Calculated properties

r²SCAN+rVV10 on rescaled PBEsol geometries gives the step along [1-10] on the (110) surface of W [Im-3m] (unreconstructed, one layer high, from the vicinal (7 7 -2) surface with terraces 11.1 Å wide) (remark: such dipoles came out smaller than the few measured ones) a step dipole moment per period (positive if it lowers the work function) of 0.416 D.
PBEsol predicts that the step along [010] on the Al-ended (100) surface of RuAl [Pm-3m] (unreconstructed, one layer high, from the vicinal (201) surface with terraces 6.0 Å wide, second lowest-energy edge termination in PBEsol at midway chemical potentials, whose least coordinated atom is Al with 8 neighbours, with 0.5 fewer Al atoms per period than the crystal and its terraces would have) (remark: such dipoles came out smaller than the few measured ones) has a step dipole moment per period (positive if it lowers the work function) of -0.592 D.
RPBE on rescaled PBEsol geometries gives the [11-2]-oriented open step edge on the (111) face of copper [Fm-3m, #225] (no reconstruction, monolayer-high, from the (132) vicinal surface with 5.0 Å wide terraces) (remark: such dipoles came out smaller than the few measured ones) a step dipole moment per period (positive if it lowers the work function) of 0.233 D.
r²SCAN+rVV10 on rescaled PBEsol geometries predicts that a surface step running in the [011] direction on the (100) facet with aluminum termination of nickel monoaluminide [Pm-3m, #221] (unreconstructed, one layer high, from the vicinal (6 -1 1) surface with terraces 12.2 Å wide, second lowest-energy edge termination in PBEsol at midway chemical potentials, whose least coordinated atom is Al with 6 neighbours, stoichiometric) (remark: such dipoles came out smaller than the few measured ones) has a step dipole moment per period (positive if it lowers the work function) of 0.060 D.